Calculated properties

- tetragonal GeO$_2$, Y substituting for Ge (Y$_{\mathrm{Ge}}$), charge 0, spin 1/2, about Cs symmetry, nucleus: Ge with 6 O at 1.79 to 1.93 Å, 1.93 Å from the atom with the most spin: HSE06 ⁷³Ge quadrupolar coupling constant 29.5 MHz, quadrupole asymmetry parameter 0.67, atomic spin population (Voronoi partitioning) -0.008 electrons, net s-electron spin within the atom's projector augmented-wave sphere -0.003 electrons, PAW-sphere p spin population of the atom -0.007 electrons, atomic d spin population ρ$_d$ (PAW sphere) -0.002 electrons